[GW (G0W0 from r2SCAN)] ordered MgAs₀.₅P₃.₅ in P1: strong-absorption onset (α = 10 μm⁻¹) = 2.784 eV, spectral reflectance at 589 nm = 29.54 %, RI at 589 nm = 3.376, Im(ñ) at 589 nm = 0.118, RI at 193 nm = 2.564, Im(ñ) at 193 nm = 2.557
[DFT (r2SCAN)] YBiO₃ in Pna2₁: strong-absorption onset (α = 10 μm⁻¹) = 3.864 eV, spectral reflectance at 589 nm = 16.46 %, RI at 589 nm = 2.365, Im(ñ) at 589 nm = 0.000, RI at 193 nm = 2.308, Im(ñ) at 193 nm = 1.472
[DFT (r2SCAN)] Sb₄O₇ in P1̄: strong-absorption onset (α = 10 μm⁻¹) = 3.512 eV, spectral reflectance at 589 nm = 16.17 %, RI at 589 nm = 2.345, Im(ñ) at 589 nm = 0.000, RI at 193 nm = 2.176, Im(ñ) at 193 nm = 1.254
[TASK] BaSrIn4O8 in Pm: strong-absorption onset (α = 10 μm⁻¹) = 4.830 eV, spectral reflectance at 589 nm = 8.498 %, RI at 589 nm = 1.823, Im(ñ) at 589 nm = 0.000, RI at 193 nm = 2.083, Im(ñ) at 193 nm = 0.372
[hybrid DFT (HSE06)] CuLuBaS₃ in Cmcm: strong-absorption onset (α = 10 μm⁻¹) = 3.947 eV, spectral reflectance at 589 nm = 21.45 %, RI at 589 nm = 2.725, Im(ñ) at 589 nm = 0.000, RI at 193 nm = 2.407, Im(ñ) at 193 nm = 1.443
[DFT (r2SCAN)] Ti₂Cu₂TlCsSe₆ in Pm: strong-absorption onset (α = 10 μm⁻¹) = 1.302 eV, spectral reflectance at 589 nm = 35.70 %, RI at 589 nm = 3.251, Im(ñ) at 589 nm = 1.467, RI at 193 nm = 1.632, Im(ñ) at 193 nm = 1.533
[HLE16] tetragonal YNbO4 in I41/a: strong-absorption onset (α = 10 μm⁻¹) = 4.101 eV, spectral reflectance at 589 nm = 15.02 %, RI at 589 nm = 2.266, Im(ñ) at 589 nm = 0.000, RI at 193 nm = 2.394, Im(ñ) at 193 nm = 0.776
[DFT (r2SCAN)] Mg₄TeS₃O₁₆ in P4̄3m: strong-absorption onset (α = 10 μm⁻¹) = 5.601 eV, spectral reflectance at 589 nm = 2.855 %, RI at 589 nm = 1.407, Im(ñ) at 589 nm = 0.000, RI at 193 nm = 1.423, Im(ñ) at 193 nm = 0.001
[DFT-PBEsol] SnMgGeO₃ in Cm: strong-absorption onset (α = 10 μm⁻¹) = 2.451 eV, spectral reflectance at 589 nm = 24.27 %, RI at 589 nm = 2.939, Im(ñ) at 589 nm = 0.081, RI at 193 nm = 1.758, Im(ñ) at 193 nm = 1.333
[hybrid DFT (HSE06)] Sr₃Al₃Ge₂NbO₁₄ in P321: strong-absorption onset (α = 10 μm⁻¹) = 5.603 eV, spectral reflectance at 589 nm = 7.960 %, RI at 589 nm = 1.786, Im(ñ) at 589 nm = 0.000, RI at 193 nm = 2.040, Im(ñ) at 193 nm = 0.442
[DFT-PBEsol] ordered Cd₀.₂Hg₀.₂Mg₀.₅Zn₀.₁Se in Pm: strong-absorption onset (α = 10 μm⁻¹) = 2.506 eV, spectral reflectance at 589 nm = 23.23 %, RI at 589 nm = 2.829, RI at 193 nm = 2.156, Im(ñ) at 193 nm = 1.698
[DD-PBE0] langasite-type Sr₃Al₃Si₂NbO₁₄: strong-absorption onset (α = 10 μm⁻¹) = 6.926 eV, spectral reflectance at 589 nm = 6.504 %, RI at 589 nm = 1.685, Im(ñ) at 589 nm = 0.000, RI at 193 nm = 1.941, Im(ñ) at 193 nm = 0.000
[DFT (r2SCAN)] ordered ZnAl₀.₇₅In₀.₂₅NO in P1: strong-absorption onset (α = 10 μm⁻¹) = 3.707 eV, spectral reflectance at 589 nm = 15.17 %, RI at 589 nm = 2.276, Im(ñ) at 589 nm = 0.012, RI at 193 nm = 2.256, Im(ñ) at 193 nm = 0.774
[mBEEF] AlZnNO in Pca2₁: strong-absorption onset (α = 10 μm⁻¹) = 4.375 eV, spectral reflectance at 589 nm = 11.54 %, RI at 589 nm = 2.029, Im(ñ) at 589 nm = 0.000, RI at 193 nm = 2.269, Im(ñ) at 193 nm = 0.414
[DFT (r2SCAN)] WMoCuYO₈ in P1: strong-absorption onset (α = 10 μm⁻¹) = 1.545 eV, RI at 589 nm = 2.073, RI at 193 nm = 1.651, Im(ñ) at 193 nm = 1.034
[DFT (LDA)] SnCaGeP₂ in R3m: strong-absorption onset (α = 10 μm⁻¹) = 0.855 eV, spectral reflectance at 589 nm = 47.07 %, Im(ñ) at 589 nm = 1.587, RI at 193 nm = 0.649, Im(ñ) at 193 nm = 2.088
[sX-LDA] Pb4Sn4Se2Te3S3 in Pm: strong-absorption onset (α = 10 μm⁻¹) = 1.017 eV, spectral reflectance at 589 nm = 60.44 %, RI at 589 nm = 4.997, Im(ñ) at 589 nm = 3.816, RI at 193 nm = 1.139, Im(ñ) at 193 nm = 1.982
[DFT (r2SCAN)] Sb₄SiSe₇S in R3m: strong-absorption onset (α = 10 μm⁻¹) = 1.724 eV, spectral reflectance at 589 nm = 40.61 %, RI at 589 nm = 4.376, Im(ñ) at 589 nm = 0.755, RI at 193 nm = 1.215, Im(ñ) at 193 nm = 1.791
[DFT (r2SCAN)] orthorhombic calcium zirconium oxide in Pnma: strong-absorption onset (α = 10 μm⁻¹) = 4.947 eV, spectral reflectance at 589 nm = 12.78 %, RI at 589 nm = 2.113, Im(ñ) at 589 nm = 0.000, RI at 193 nm = 2.481, Im(ñ) at 193 nm = 1.230 [measured: refractive index 2.05 (orthorhombic perovskite, at 589 nm, least principal value)]
[mBJ] Mg₂NF in Fd3̄m: strong-absorption onset (α = 10 μm⁻¹) = 5.820 eV, spectral reflectance at 589 nm = 6.808 %, RI at 589 nm = 1.706, Im(ñ) at 589 nm = 0.000, RI at 193 nm = 1.980, Im(ñ) at 193 nm = 0.244
[DFT-PBEsol] Mg2AgGaSeS3 in Cm: strong-absorption onset (α = 10 μm⁻¹) = 2.916 eV, spectral reflectance at 589 nm = 22.16 %, RI at 589 nm = 2.772, Im(ñ) at 589 nm = 0.134, RI at 193 nm = 2.489, Im(ñ) at 193 nm = 1.792
[GW (G0W0 from HSE06)] Bi4SnSiO10 in Cm: strong-absorption onset (α = 10 μm⁻¹) = 4.875 eV, spectral reflectance at 589 nm = 12.91 %, RI at 589 nm = 2.122, Im(ñ) at 589 nm = 0.000, RI at 193 nm = 2.702, Im(ñ) at 193 nm = 1.245
[evGW0@r2SCAN] GaCuBr₄ in C2: strong-absorption onset (α = 10 μm⁻¹) = 4.377 eV, spectral reflectance at 589 nm = 10.91 %, RI at 589 nm = 1.987, Im(ñ) at 589 nm = 0.000, RI at 193 nm = 2.844, Im(ñ) at 193 nm = 0.735
[evGW0@r2SCAN] KHS (potassium hydrogen sulfide) in Pmc2₁: strong-absorption onset (α = 10 μm⁻¹) = 7.127 eV, spectral reflectance at 589 nm = 3.867 %, RI at 589 nm = 1.490, Im(ñ) at 589 nm = 0.000, RI at 193 nm = 1.766, Im(ñ) at 193 nm = 0.110
[DFT (r2SCAN)] CrInScO₆ in Fmm2: strong-absorption onset (α = 10 μm⁻¹) = 2.711 eV, spectral reflectance at 589 nm = 21.20 %, RI at 589 nm = 2.706, Im(ñ) at 589 nm = 0.000, RI at 193 nm = 1.917, Im(ñ) at 193 nm = 0.925
[hybrid DFT (HSE06)] Al₄Ga₆ScYN₁₂ in C2: strong-absorption onset (α = 10 μm⁻¹) = 4.703 eV, spectral reflectance at 589 nm = 15.11 %, RI at 589 nm = 2.272, Im(ñ) at 589 nm = 0.000, RI at 193 nm = 3.086, Im(ñ) at 193 nm = 0.871
[TPSS] OsGe in P2₁3: strong-absorption onset (α = 10 μm⁻¹) = 0.840 eV, spectral reflectance at 589 nm = 51.72 %, RI at 589 nm = 4.716, Im(ñ) at 589 nm = 2.530, RI at 193 nm = 2.826, Im(ñ) at 193 nm = 3.039
[DFT (LDA)] arsenopyrite-type RhP2 in P21/c: strong-absorption onset (α = 10 μm⁻¹) = 1.313 eV, spectral reflectance at 589 nm = 48.38 %, RI at 589 nm = 5.158, Im(ñ) at 589 nm = 1.431, RI at 193 nm = 1.780, Im(ñ) at 193 nm = 2.334
[DFT (r2SCAN)] Rh₃CoAs₄P₄ in P1: strong-absorption onset (α = 10 μm⁻¹) = 1.154 eV, spectral reflectance at 589 nm = 48.07 %, RI at 589 nm = 4.969, Im(ñ) at 589 nm = 1.626, RI at 193 nm = 1.538, Im(ñ) at 193 nm = 2.429
[DFT-PBEsol] ordered BaAu₂Si₀.₅Ge₀.₅S₂Se₂ in P2: strong-absorption onset (α = 10 μm⁻¹) = 2.199 eV, spectral reflectance at 589 nm = 31.83 %, RI at 589 nm = 3.538, Im(ñ) at 589 nm = 0.408, RI at 193 nm = 1.878, Im(ñ) at 193 nm = 1.968
[DFT (r2SCAN)] RhRb₄O₄ in C2/m: strong-absorption onset (α = 10 μm⁻¹) = 1.977 eV, spectral reflectance at 589 nm = 25.80 %, RI at 589 nm = 2.747, Im(ñ) at 589 nm = 0.877, RI at 193 nm = 2.202, Im(ñ) at 193 nm = 1.057
[r2SCAN0] ordered Al₀.₅Ga₃.₅C₃ in Pm: strong-absorption onset (α = 10 μm⁻¹) = 4.030 eV, spectral reflectance at 589 nm = 24.12 %, RI at 589 nm = 2.931, Im(ñ) at 589 nm = 0.000, RI at 193 nm = 3.162, Im(ñ) at 193 nm = 2.537